Simulation summary

Compound; Symmetry; System; Functional; Result
BaCuSb; P63/mmc; (11-20) surface, 4.5 Å film; r2SCAN+D3(BJ); ionization energy 3.36 eV
orthorhombic TlO4Cl(001) surface; Pnma, No. 62; thickness t = 3.7 Å; HSE06 hybrid DFT; surface energy 0.09 J/m²